We ran r2SCAN+rVV10 on BeBr2·H2O in #36 and found that its conduction-band effective mass is 0.40 mₑ. We ran r2SCAN+rVV10 on Ga2Te2S in #44 and found that its conduction-band effective mass is 0.33 mₑ. When Ba2BrCl3 in #115 is calculated with r2SCAN+rVV10, the conduction-band effective mass is 0.96 mₑ. We ran r2SCAN on Na2YBiS4 in #10 and found that its conduction-band effective mass is 0.44 mₑ. When WSF4 in #29 is calculated with r2SCAN+U+rVV10, the conduction-band effective mass is 14.00 mₑ. We ran r2SCAN+U on LiMn3CrO8 in #160 and found that its conduction-band effective mass is 1.20 mₑ. We ran r2SCAN+rVV10 on Cs2CdO2 in #12 and found that its conduction-band effective mass is 0.50 mₑ. When Cs2AuHI6 in #139 is calculated with r2SCAN+rVV10, the conduction-band effective mass is 0.75 mₑ. When CsMgAs in #129 is calculated with r2SCAN+rVV10, the conduction-band effective mass is 0.45 mₑ. We ran r2SCAN on NaNb3Te4O16 in #11 and found that its conduction-band effective mass is 1.70 mₑ. When Bi2ZnB2O7 in Pba2 is calculated with r2SCAN, the conduction-band effective mass is 0.49 mₑ. When Ba4P2Se in #141 is calculated with r2SCAN+rVV10, the conduction-band effective mass is 0.43 mₑ. When PtGeSe3 in #12 is calculated with r2SCAN+rVV10, the conduction-band effective mass is 0.38 mₑ. When KAg2ZnF5 in Immm is calculated with r2SCAN, the conduction-band effective mass is 0.51 mₑ. When Rb6SbO5Cl in #216 is calculated with r2SCAN+rVV10, the conduction-band effective mass is 0.47 mₑ. When Fr2KTlBr6 in #225 is calculated with r2SCAN+rVV10, the conduction-band effective mass is 0.46 mₑ. We ran r2SCAN on CaGaNbO5 in #15 and found that its conduction-band effective mass is 1.00 mₑ. When Ge7Si9 in #6 is calculated with r2SCAN, the conduction-band effective mass is 0.41 mₑ. We ran r2SCAN+rVV10 on Ni(IO3)2·4H2O in #14 and found that its conduction-band effective mass is 3.50 mₑ. We ran HSE06 on MoO(PO4) in #85 and found that its conduction-band effective mass is 2.10 mₑ. We ran r2SCAN on Cd(SO2)2(AsF6)2 in #43 and found that its conduction-band effective mass is 7.70 mₑ. We ran r2SCAN+rVV10 on Rb2NdYSe4 in P2/m and found that its conduction-band effective mass is 0.56 mₑ. We ran r2SCAN on La4Au2O9 in #60 and found that its conduction-band effective mass is 2.70 mₑ. We ran r2SCAN+rVV10 on CsZnNpS3 in #63 and found that its conduction-band effective mass is 0.52 mₑ.